| crystal | symmetry | case | theory | result |
|---|---|---|---|---|
| C38-type manganese aluminum germanide | - | point defect Co(Al), dopant: Co, 12.5% | GGA-PBEsol | D(E) averaged from about 0.4 eV below to about 0.4 eV above EF 0.546 states/eV per atom; spin polarization near the Fermi level -26.47 %; total spin magnetic moment of the cell 16.35 μB; maximum site-projected spin moment 1.972 μB |
| Ti-Ag-In compound Ti4AgIn3 | I4/mmm | neutral point defect V(In) (next to 4 In and 8 Ti), 32 atoms per supercell | HSE | D(E) averaged from about 0.4 eV below to about 0.4 eV above EF 0.760 states/eV per atom |